PBE gives a substitutional As impurity at the Sn site (next to 2 Ge and 2 Sn) in orthorhombic Sn2GeSi (#25) (+0.5% equibiaxial strain parallel to (001), a {001} plane of the underlying tetragonal lattice, As doping level 25%) an electronic density of states near the Fermi level (within about 0.4 eV) of 0.334 states/eV per atom.

PBEsol predicts that monoclinic HfTa2Nb2C5 (#8) has a lattice parameter a of 9.999 angstrom, a b of 4.476 angstrom, a c lattice constant of 7.070 angstrom, a crystallographic density Dx of 11.67 g/cm³, a mean nearest-neighbour (NN) spacing of 2.221 angstrom and a lattice parameter β (conventional cell) of 135.0 °.

MEAM (force field) gives rhombohedral SiC3 (11-20) (#160) (t_film = 5.6 Å) a surface energy γ of 2.8 J/m².

MACE-MPA-0 (machine-learned potential) gives the (10-10) surface of Ta2NbC3 (P-3m1) (8.2 Å film) a surface energy γ of 3.0 J/m².